Simulation summary

With r2SCAN on HSE06 geometries, we obtain for the vacancy–Mn complex (V_Ga–Mn_Ga) in GaN (charge +1, spin 2, about C1 symmetry, nucleus: Ga with 4 N at 1.93 to 1.97 Å, 6.1 Å from the atom with the most spin) (remark: a state with opposed spins is lower; the ground state is unsure) a ⁶⁹Ga quadrupolar coupling constant CQ of 14.2 MHz and a ∫(ρ↑ − ρ↓) dV over the atom's Voronoi cell of -0.008 electrons.